{"formula": "YIr2Ga2", "sg": "No. 139", "xc": "r²SCAN", "electrons per atom (filled shells, Ga 4p)": 2.1, "band centre from the Fermi level (filled shells, Ga 4p) [eV]": -4.07}
{"formula": "Cs4PtP2", "sg": "R-3m", "xc": "r2SCAN+rVV10", "electron density of states mass [m_e]": 1.7, "effective density of conduction states at 300 K [per cm³]": 5.4e+19, "distance to the next conduction band of its spin [eV]": 0.16, "hole mass [m_e]": 3.9, "hole density of states mass [m_e]": 4.1, "effective density of valence states at 300 K [per cm³]": 2.1e+20}